First-principles data

Calculations on Hf on Mo's site at the 1/2⟨111⟩ edge dislocation in Mo (Im-3m) (Burgers vector 1/2⟨111⟩, line along ⟨112⟩, glide plane (110), one defect per 7.7 Å of line) with DFT-PBEsol yield a shortest interatomic distance to Hf at the core of 2.76 Å, a net charge of Hf at the dislocation core from Löwdin population analysis of -0.04 e, a lowest-energy site to core center distance of 1.7 Å and an excess Voronoi volume of the lowest-energy site, evaluated in the undecorated dislocation core of 15.5 %.
With DFT-PBEsol, we obtain for Hf on Ir's site at the 1/2⟨110⟩ 60° dislocation in Ir (Fm-3m) (Burgers vector 1/2⟨110⟩, line along ⟨110⟩, glide plane (111), one defect per 8.1 Å of line) a shortest interatomic distance to Hf at the core of 2.66 Å, a net charge of Hf at the dislocation core from Löwdin population analysis of -0.02 e, a lowest-energy site to core center distance of 4.2 Å and an excess Voronoi volume of the lowest-energy site, evaluated in the undecorated dislocation core of 8.2 %.
With DFT-PBEsol, we obtain for Hf on Rh's site at the 1/2⟨110⟩ 60° dislocation in Rh (Fm-3m) (Burgers vector 1/2⟨110⟩, line along ⟨110⟩, glide plane (111), one defect per 8.0 Å of line) a nearest-neighbor distance of Hf in the bulk of 2.67 Å and a Lowdin charge of Hf, bulk of 0.06 e.